Simulation summary

With r2SCAN with HSE06 band edges, we obtain for Sn₃Zn/a-Al₂O₃ (remark: a learned potential made the glass; doubtful) a hole barrier height of 4.28 eV.

With r2SCAN+rVV10 with HSE06 band edges, we obtain for the Au (110)–monolayer Bi₂Te₃ interface (remark: this method failed a lab check: a barrier's change between two contacts, against spectra) a hole barrier height of 1.31 eV.

Calculations on a-Al₀.₉Ga₀.₁O₁.₅ on a GaN substrate with r2SCAN with hybrid band edges (remark: a learned potential made the glass) yield a hole injection barrier of 1.30 eV.

Calculations on Ti/a-HfO₂ with r2SCAN with HSE06 band edges (remark: a learned potential made the glass; doubtful) yield a hole barrier height of 4.33 eV.

Calculations on Al₃Ti/a-Al₂O₃ with r2SCAN with HSE06 band edges (remark: a learned potential made the glass; doubtful) yield a hole barrier height of 4.58 eV.

With r2SCAN+rVV10 with HSE06 band edges, we obtain for the TiTe₂–monolayer PbI₂ interface (remark: this method failed a lab check: a barrier's change between two contacts, against spectra) a hole barrier height of 1.81 eV.

Calculations on Pt₃Cu/a-ZrO₂ with r2SCAN with HSE06 band edges (remark: a learned potential made the glass; doubtful) yield a hole barrier height of 2.97 eV.

Calculations on Ti₃Ru/a-HfO₂ with r2SCAN with HSE06 band edges (remark: a learned potential made the glass; doubtful) yield a hole barrier height of 4.26 eV.

Calculations on V on amorphous ZrO2 with r2SCAN with HSE06 band edges (remark: a learned potential made the glass; doubtful) yield a hole barrier height of 4.03 eV.

Calculations on a-Sc₀.₈Al₀.₂O₁.₅ on a GaN substrate with r2SCAN with hybrid band edges (remark: a learned potential made the glass) yield a hole injection barrier of 0.940 eV.

Calculations on NbSi/a-Al₂O₃ with r2SCAN with HSE06 band edges (remark: a learned potential made the glass; doubtful) yield a hole barrier height of 4.26 eV.

Calculations on Be₃Tl/a-Al₂O₃ with r2SCAN with HSE06 band edges (remark: a learned potential made the glass; doubtful) yield a hole barrier height of 4.72 eV.

Calculations on monolayer Bi2Te3 on Tl(0001) with r2SCAN+rVV10 with HSE06 band edges (remark: this method failed a lab check: a barrier's change between two contacts, against spectra) yield a hole barrier height of 1.50 eV.

With r2SCAN with HSE06 band edges, we obtain for AgMo/a-SiO₂ (remark: a learned potential made the glass; doubtful) a hole barrier height of 5.31 eV.

With r2SCAN with HSE06 band edges, we obtain for Pt3W on amorphous HfO2 (remark: a learned potential made the glass; doubtful) a hole barrier height of 3.26 eV.

Calculations on Ta₃AlC₂ (0001) (P6₃/mmc) deposited on PbS (111) (Fm-3m) with r2SCAN+rVV10 with HSE06 band edges (remark: this method failed a lab check: a barrier's change between two metals on one substrate) yield a hole barrier height of 0.647 eV.

Calculations on PtTi/a-Al₂O₃ with r2SCAN with HSE06 band edges (remark: a learned potential made the glass; doubtful) yield a hole barrier height of 4.39 eV.

Calculations on the Cu (110)–monolayer BiOCl interface with r2SCAN+rVV10 with HSE06 band edges (remark: this method failed a lab check: a barrier's change between two contacts, against spectra) yield a hole barrier height of 3.95 eV.

With r2SCAN with HSE06 band edges, we obtain for RhZr/a-Al₂O₃ (remark: a learned potential made the glass; doubtful) a hole barrier height of 4.55 eV.

With r2SCAN with HSE06 band edges, we obtain for TaZn/a-Al₂O₃ (remark: a learned potential made the glass; doubtful) a hole barrier height of 4.41 eV.

With r2SCAN with HSE06 band edges, we obtain for Os3Mg on amorphous ZrO2 (remark: a learned potential made the glass; doubtful) a hole barrier height of 4.14 eV.

With r2SCAN with HSE06 band edges, we obtain for Ba₃Co/a-HfO₂ (remark: a learned potential made the glass; doubtful) a hole barrier height of 4.58 eV.

Calculations on TiAl (110) (P4/mmm) deposited on Pb₂ZrTiO₆ (110) (I4mm) [perovskite (100)] with r2SCAN+rVV10 with HSE06 band edges (remark: this method failed a lab check: a barrier's change between two metals on one substrate) yield a hole barrier height of 3.21 eV.

With r2SCAN+rVV10 with HSE06 band edges, we obtain for Ti₅Te₄ (100) (I4/m) deposited on PbTe (110) (Fm-3m) (remark: this method failed a lab check: a barrier's change between two metals on one substrate) a hole barrier height of 0.510 eV.